crystal  space group  theory  largest lasting moment of a d shell in the paramagnet [μB]  largest instantaneous moment of a d shell [μB]
MoNCl3  P-1  PBEsol+DMFT  0.048  1.656